Simulation summary

[HSE06 on r2SCAN+rVV10 geometries] Mg/Si co-substituted wurtzite Al0.75Sc0.25N with cation-site fractions of 8.33% Mg and 8.33% Si, no applied stress, one quasirandom Al28Sc12Si4Mg4N48 supercell, single-domain homogeneous reversal by way of the h-BN-type structure (remark: not checked against measurements): polarisation switching barrier = 127.1 meV per formula unit
[PBEsol ΔSCF on r2SCAN+rVV10 geometries] bare monoclinic HfO2(-111), C atom (in CF; bonded to F, and to O and Hf of the surface) of reacted CF2 (split into CF (on Hf and O) and F (on Hf)), coverage 0.76 per nm² (remark: not checked against measurements; other products may be lower; less sure, as electrons probably drifted into a level that the hole pulls down): carbon 1s core-electron binding energy shift (ΔCEBE) from C bonded to 2 F in gaseous CF2 = -4.58 eV
[rev-vdW-DF2] H adatom on the mixed Ru/Si-terminated (110) surface of CsCl-type RuSi with 5.1 I per nm² preadsorbed, slab area 0.97 × 10⁻¹⁴ cm² per cell (remark: the layer rearranges into a higher form than its reference, and a lower one may exist): adsorbate net charge from Bader charge analysis = -0.13 e, adsorption-induced work function change = 0.16 eV, wavenumber of the stiffest harmonic adsorbate mode = 1900 cm^-1
[PBEsol with a finer k-mesh on r2SCAN+rVV10 geometries] wurtzite-phase AlN (0001) layer between two grounded Ru (0001) contacts, 8 cation planes thick, hcp Ru strained to fit the film, abrupt single-domain model, with 1/3 H added for each outermost cation at its top interface, polarized toward the top interface (remark: the same calculation in HSE06 missed its lab check): EC − EF at the interface that the polarisation points away from = 2.50 eV, EC − EF at the interface that the polarisation points towards = 2.61 eV, hole injection barrier at the electrode from which the polarization points away = 1.72 eV, p-type Schottky barrier with polarisation pointing towards the interface = 1.61 eV
[r2SCAN on r2SCAN+rVV10 geometries] a free-standing (211) film of 5 cation layers cut from antipolar orthorhombic (Pbca) Hf0.5Zr0.5O2, indexed on a 10.0 × 5.2 × 5.1 Å cell, Hf and Zr in alternate planes, at +1.5% biaxial strain, bare (remark: not checked against measurements): bulk energy change from the unstrained monoclinic (P21/c) phase to the parent crystal at the slab's strain = 54.1 meV per cation
[LC-ωPBE-D3(BJ)/SMD//B3LYP-D4] the aqueous cleavage of the Ge-Si bond of Ge(SiH3)(OH)2-SiH3 (a cluster model of SiGe) by OH⁻, no further explicit waters, etchant at 1 mol/L, associative path (remark: this method missed its lab check; with so few waters the separated reactants lie too high, so the etchant seems too reactive): product-complex free energy at 25 °C, referenced to the free reactants = -41.9 kJ mol⁻¹
[B3LYP-D4/C-PCM] Si–N bond scission by NH4⁺/HF2⁻ in water for the Si(NH2)(OH)2-N(SiH3)2 cluster model of silicon nitride, with 3 extra water molecules treated explicitly, 1 mol L⁻¹ preassembled etchant, via an associative pathway (remark: this method missed its lab check; probably overstates the barrier, as another protonated group would leave first; ωB97M-V's Si-N barriers are far below those from measured etch rates): Gibbs free energy rise ΔG (25 °C, between the two barrier-defining points of ωB97M-V) = 38.2 kJ mol⁻¹
[PBEsol on r2SCAN geometries] Zn atom dissolved interstitially in amorphous Ru72B28, relaxed from the largest voids, site-averaged (remark: not checked against measurements; a learned potential made the glass; some hops end in hardly any well): dissolution energy at the saddle point of the lowest-barrier hop, relative to bulk Zn = 2.33 eV
[r2SCAN ΔSCF on r2SCAN+rVV10 geometries] (0001)-oriented α-Al2O3 with its surface hydroxylated to 15.3 bridging OH per nm², C atom (in C5H5Ni; bonded to H, 2 C and Ni; one of 5 alike) of the adsorbed product of the step O-H* + NiCp2 → O-Ni(C5H5)* + CpH, coverage 0.73 × 10¹⁴ cm⁻² (remark: not checked against measurements; the product may have lower forms): carbon 1s core-electron binding energy shift (ΔCEBE) from C bonded to 4 H in gaseous CH4 = -2.30 eV, initial-state part of BE(C 1s) − BE(1s of C bonded to 4 H in CH4 gas) = 0.03 eV, C 1s core-level shift minus its initial-state part, relative to C bonded to 4 H in gas-phase CH4 = -2.33 eV
[PBEsol on rescaled r2SCAN geometries] an extra F atom in amorphous Hf41Si11N48, in one cell, at the highest saddle of the easiest endless path, with nearby atoms Hf 2.12, Hf 2.12, Hf 2.20, N 2.40 Å away, without zero-point energy (remark: not checked against measurements; for H in metallic glasses such barriers are mostly above the measured ones; a learned potential made the glass): per-atom permeation barrier relative to gaseous F2 = -2.55 eV
[r2SCAN on HSE06 geometries] hexagonal GaN, manganese on the gallium site complexed with sulfur on the nitrogen site, charge 0, spin 5/2, about Cs symmetry, nucleus: Mn with 3 N at 2.02 to 2.03 Å and 1 S at 2.33 Å, part of the defect and with the most spin (remark: not checked against measurements): ⁵⁵Mn NQCC (eQV_zz/h) = 70.4 MHz
[rev-vdW-DF2//r2SCAN+rVV10] H-covered 4H-SiC(0001) face (H:Si = 1:1 in the top layer) after 12.2 H per nm² are replaced by Cl, reaction H(surface) + HCl(g) → Cl(surface) + H2(g), periodic surface cell, 0.98 nm² in area (remark: r2SCAN+rVV10 missed its lab check on metals; a rebuilt layer, which a real surface needn't reach; on the hexagonally stacked one of this polytype's two terraces): average reaction energy from zero to this coverage = -0.47 eV, average reaction energy from 9.2 per nm² to this coverage = 0.09 eV
[RPBE on r2SCAN geometries] NbB2 (space group P6/mmm, no. 191), Fe_i migration (remark: not checked against measurements): in-plane migration barrier, (001) plane = 2.02 eV, activation energy for migration in three dimensions = 2.54 eV, solution energy at the highest saddle point, relative to bulk Fe = 6.90 eV, true interstitial energy above the ground-state configuration on a host lattice site = 1.78 eV, migration barrier for purely interstitial diffusion, without occupying a host lattice site = 0.25 eV
[PW6B95-D3(BJ)//ωB97X-D3(BJ)] intermediate complex in the ligand exchange Mo(CH3)3F3 + Al(CH3)3 → Mo(CH3)4F2 + Al(CH3)2F in the gas phase, 2S+1 = 1, both reactant-side and product-side bonds present (remark: not checked against measurements): H_rel (298 K, separated reactants as zero) = -87.2 kJ mol⁻¹
[r2SCAN on HSE06 geometries] rutile SnO2 (space group P42/mnm, no. 136), nitrogen on the oxygen site complexed with zinc on the tin site, charge -2, spin 1/2, about C2v symmetry, nucleus: O with 3 Sn at 2.02 to 2.10 Å, 2.7 Å from the atom with the most spin (remark: in a test radical the isotropic part was over 25% off the all-electron value): isotropic hyperfine interaction with the oxygen-17 nucleus = 8.38 MHz, uniaxial hyperfine constant b of the oxygen-17 nucleus (A∥ = a + 2b) = -1.40 MHz
[DD-PBE0 on HSE06 geometries] wurtzite AlN (space group P63mc, no. 186), germanium on the aluminum site complexed with magnesium on the aluminum site, charge +1, spin 1/2, about Cs symmetry, nucleus: Al with 4 N at 1.89 Å, 2.86 Å from the atom with the most spin (remark: the isotropic part lacks core polarization): isotropic ²⁷Al HFCC = 9.27 MHz, ²⁷Al anisotropic hyperfine constant b (A∥ = a + 2b) = 0.43 MHz
[GGA-PBEsol] β-Si3N4(0001) with 6.0 NH2 and 6.0 NH per nm², band of the bend of NH bonded to two Si (the higher in wavenumber of 2 such; one mode per cell) at the reacting site before the step N-MoF5* + N2H4 → N-MoF4(NHNH2)* + HF (earlier: MoF6 binds at N-H and loses F as HF; one surface proton had also moved), 1.5 nm² cell (remark: not checked against measurements; rough, from few k-points): total in-plane IR intensity per cell (both components added) = 200 km/mol
[PBEsol on r2SCAN+rVV10 geometries] Sc_Al–V_N pair at the 180° (21-30) DW in wurtzite-phase AlN, stepped IDB* (a kink each 2½ cells), propagating through movement of those kinks, net defect charge +1, defect coordinates (0.333, 0.667, 0) and (-0.333, 0.333, 0) referred to the cell of the nonpolar parent phase, one defect in each 123 Å² of wall (remark: not checked against measurements): barrier to domain-wall motion in the defect-free reference, same wall area = 1.397 eV
[r2SCAN+rVV10] clean TiN(100) slab, surface Ti atom (bonded to 5 N, and to Cl of the adsorbate; 0.1 Å below the adsorbate-free surface's top heavy atom; one of 3 alike) beside reacted PCl3 (split into Cl2P (on Ti) and Cl (on Ti)), coverage 0.86 × 10¹⁴ cm⁻² (remark: other products may be lower): min. Ti-N bond distance = 2.05 Å, distance from Ti to its farthest bonded N neighbor = 2.12 Å, Ti(surface)-Cl(adsorbate) bond distance = 2.67 Å
[r2SCAN+rVV10] amorphous GeSe2, one CH4 molecule, at one cell's bottleneck, centred 2.13 Å from the nearest atom of the undisturbed glass, closest contact H to Se 2.56 Å, at the transition state (remark: a learned potential made the glass): 13th highest harmonic normal-mode frequency of the gas species with the glass network fixed = 200 cm^-1, 14th highest harmonic normal-mode frequency of the gas species with the glass network fixed = 180 cm^-1
[r2SCAN+rVV10//rev-vdW-DF2] reaction Ti(CH3)Cl3* → TiCl3* + CH3* on Si-terminated C54-TiSi2(111) precovered with 10.3 Cl per nm², slab area 1.36 × 10⁻¹⁴ cm² per cell (remark: the same calculation in rev-vdW-DF2 missed its lab check on clean surfaces' barriers; the layer has a lower arrangement that the search missed; the surface itself rearranges; counts from the reactant's rearranged layer; may include a further rebuilding of the surface): transition-state energy referenced to the vapour-phase reactant = 0.73 eV
[B3LYP-D4/C-PCM] aqueous cleavage of the Si-C bond of Si(OH)2-CH2 in the ring Si(OH)2CH2(SiH2CH2) (a cluster model of SiC or SiCO) by acid hydrolysis with H3O⁺, direct reaction in 1 M etchant without forming an adduct, 3 extra explicit solvent waters (remark: this method missed its lab check; probably too high, as the hydronium must stay beside the bond): Gibbs free energy rise ΔG (25 °C, between the two barrier-defining points of ωB97M-V) = 111.1 kJ mol⁻¹
[r2SCAN meta-GGA] an extra Ni atom in amorphous Ta3N5, charge 0, mean over cells (remark: not checked against measurements; a learned potential made the glass; charge or spin leaves the guest in some cells; an electronic state is unsure): Em for migration 10 Å away from the lowest-energy site = 1.56 eV
[r2SCAN meta-GGA] cubic diamond (C), substitutional sodium impurity, spin-polarized, total moment 2 μB at charge state +1 and 3 μB at charge state 0, not the lowest-energy structure but a metastable one at charge state +1 (remark: may be a broken-symmetry spin state; such values missed their lab check): energy released on relaxing charge state +1 from the equilibrium geometry of charge state 0 to its own = 0.05 eV, electron–phonon coupling strength (Huang–Rhys factor) in charge state +1, from the geometry of charge state 0 = 0.61, effective phonon energy at charge +1, +1/0 configuration coordinate = 89 meV, energy released on relaxing charge state 0 from the equilibrium geometry of charge state +1 to its own = 0.05 eV, electron–phonon coupling strength (Huang–Rhys factor) in charge state 0, from the geometry of charge state +1 = 0.60, effective phonon energy at charge 0, +1/0 configuration coordinate = 88 meV